HSE06@PBE gives CdMg₃S₃Te (P3m1) (ε_biax = +1% in the (0001) plane) a calculated smallest direct gap of 1.812 eV.
GW (G₀W₀@PBEsol) predicts that Bi₂CaMg₂ (P-3m1) (uniaxial ε_[11-20] = -4.5%, ε_⊥ = 0) has a calculated smallest direct gap of 1.226 eV.